Simulation summary

At the TASK level, the (100) surface of AuGaSe2 (Pna21) (10.1 Å film) shows an ionisation energy of 5.40 eV.